DFT results

crystal	system	functional	remark	energy of charge state q minus the mean energy of states q−1 and q+1 (q is never stable when positive) [eV]
a-InGaZnO4 (cooling rate 3 K/ps)	O vacancy holding one H (charge 0; as H on metal; the missing O was bonded to 3 In; nearest metals In at 2.1 Å, In at 2.1 Å, In at 2.2 Å, Zn at 2.9 Å and Ga at 3.5 Å)	HSE06 hybrid DFT	not checked against measurements; a learned potential made the glass; it may ionize in a larger cell	0.74
a-In–Ga–Zn–O with cation ratio In:Ga:Zn = 3:1:2	O vacancy holding one H (charge 0; as H on metal; the missing O was bonded to 2 In, 1 Ga and 1 Zn; nearest metals Zn at 1.9 Å, Ga at 2.0 Å, In at 2.1 Å, In at 2.2 Å and Ga at 3.7 Å)	HSE06 hybrid DFT	not checked against measurements; a learned potential made the glass; it may ionize in a larger cell	0.66